{"compound": "methylated amorphous SiO2 (a model of SiOCH), with 2.8 Si-CH3 and 1.4 OH per nm²", "system": "reaction O-H* + MoCl5 → O-MoCl4* + HCl at a full inhibitor layer of butylphosphonic acid (bound by BuPO3H2 + OH* → PC4H10O3* + H2O; 0.7 per nm²), 1.45 nm² cell", "method": "HSE06-D3(BJ)//r²SCAN+rVV10", "remark": "not checked against measurements; one patch of a glass that a learned potential made; the slab may have a lower form", "transition-state energy relative to the separated reactants [eV]": 1.56, "activation barrier relative to the adsorbed state [eV]": 3.07, "shift of the transition-state energy by the inhibitor, inhibited less uninhibited surface, each at its best site [eV]": 1.78, "final-state energy with products adsorbed, relative to reactants at infinite separation [eV]": 0.36, "energy of the separated products relative to the separated reactants [eV]": 0.74}
{"compound": "amorphous InGaZnO4 with 6.9 OH per nm²", "system": "Zr atom (bonded to 4 N, and to O of the surface) of intact adsorbed Zr(NMe2)4, coverage 0.86 per nm²", "method": "HSE06 ΔSCF on r²SCAN+rVV10 geometries", "remark": "its lab check passed, but had no case like this; one small patch, and a learned potential made the glass; the surface is metastable, as it has a lower form; its calibration, in a metal, may not carry over; at best metastable, as a reacted form is lower; less sure for a transition metal in a compound", "Zr 3d5/2 core-electron binding energy (CEBE) from the adsorbate-free substrate's vacuum level on a scale anchored to one measured line [eV]": 185.49}